| compound | symmetry | system | theory | remark | ΔHf [eV per atom] | lab value |
|---|---|---|---|---|---|---|
| Ca₄Cu₃Ni | Pmm2 | - | DFT (r2SCAN) | doubtful: it includes the strain energy of another functional's geometry | -0.09 | - |
| C₃GeSi | R3m | - | SevenNet-0 (machine-learned potential) | doubtful: it includes the strain energy of another functional's geometry | 0.64 | - |
| Au₂Nb₃V | P-1 | - | r²SCAN+rVV10 | - | -0.11 | - |
| BaZnSb2 | P4/nmm | - | r²SCAN+rVV10 | doubtful: it includes the strain energy of another functional's geometry | -0.74 | - |
| C₂Cr₂MoNb | Pm | - | SevenNet-l3i5 (machine-learned potential) | - | -0.18 | - |
| Mo₂NbSe₄Te₂ | P3m1 | - | DFT (LDA) | doubtful: it includes the strain energy of another functional's geometry | -0.57 | - |
| AlB3Sb4 | R3m | - | SCAN | doubtful: it includes the strain energy of another functional's geometry | 0.38 | - |
| CaO₆V₂ | P-31m | - | DFT-PBEsol | - | -2.60 | CaO6V2 (C2/m): formation enthalpy -2.6824 eV/atom (single crystal, 298 K) |
| Pt6Mn5Fe | C2/m | - | hybrid DFT (HSE06) | doubtful | -0.60 | - |
| orthorhombic In₂O₁₂W₃ | - | - | DFT-PBEsol | - | -2.01 | - |
| AgAlGa₂La | I-4m2 | - | PBEsol+D3 | - | -0.59 | - |
| Sr2LiAgIn4Si2 | Amm2 | - | DFT-PBEsol | - | -0.34 | - |
| CrRhTa₂V₂ | Cm | - | hybrid DFT (HSE06) | doubtful: it includes the strain energy of another functional's geometry | -0.09 | - |
| H₆InMnV | P312 | - | hybrid DFT (HSE06) | doubtful: it includes the strain energy of another functional's geometry | 0.15 | - |
| Co2Ni3Pt5Cu6 | P1 | P1 order with 59% unlike pairs | hybrid DFT (HSE06) | doubtful: it includes the strain energy of another functional's geometry | -0.19 | - |
| BeCd₆S₃Te₄ | R3m | - | PET-MAD-S 1.6 (machine-learned potential) | - | -0.61 | - |
| CaCu₂GeTe₄ | Ama2 | - | GAM | doubtful: it includes the strain energy of another functional's geometry | -0.07 | - |
| MoPb3S6Se2 | C2/m | - | DFT (r2SCAN) | - | -0.22 | - |
| NaO₉Pb₃Ta₂ | P-3m1 | - | DFT (r2SCAN) | - | -2.04 | - |
| Al₂Ge₂H₁₂N₂ | P2₁/c | - | hybrid DFT (HSE06) | doubtful: it includes the strain energy of another functional's geometry | -0.11 | - |
| ordered InTe₀.₅Se₀.₂₅S₀.₂₅ | R3m | - | r²SCAN+rVV10 | - | -0.54 | - |
| Cu₆Pd₂Pt | C2/m | - | hybrid DFT (HSE06) | doubtful: it includes the strain energy of another functional's geometry | -0.16 | - |
| ZnCd4S4Se | P1 | - | DFT (r2SCAN) | - | -0.81 | - |
| Zr4TlCdC2 | P-6m2 | - | DFT-PBEsol | - | -0.66 | - |
| Al₂CaS₄ | I4/m | - | DFT (r2SCAN) | - | -1.58 | - |
| AgAuBr₅ | C2/m | - | DFT (r2SCAN) | - | -0.37 | - |
| Pb2CdS3 | Immm | - | PET-OMat-S (machine-learned potential) | - | -0.52 | - |
| AsLiMgPt | F-43m | - | DFT-PBEsol | - | -0.59 | - |
| Br₂I₄NbRb₂ | C2/m | - | vdW-DF3-opt1 | doubtful: it includes the strain energy of another functional's geometry | -1.38 | - |
| Mn₂NiPdSb₂ | R3m | - | DFT-PBEsol | - | -0.18 | - |
| Cu₂Mo | I4/mmm | - | hybrid DFT (HSE06) | doubtful: it includes the strain energy of another functional's geometry | 0.28 | - |
| MnPtFe4 | Cmmm | - | hybrid DFT (HSE06) | - | -0.22 | - |